Simulation summary

At the LAK level, a freestanding sheet of ordered Mo₀.₂₅W₀.₇₅Te₂ shows a CBM depth below vacuum of 3.66 eV.
According to DFT (LDA), a freestanding sheet of HfTiAs₂Br₂ (remark: doubtful) has an ionization energy of 5.44 eV.
According to MACE-MPA-0 (machine-learned potential), CaGa2Al2 in Imm2 has a bulk modulus of 48 GPa.
At the DFT-PBEsol level, rhombohedral yttrium gallium nitride YGaN₂ in R3̄m, #166 (on the lattice of ScGaN2) shows a calculated minimum direct band gap of 2.230 eV.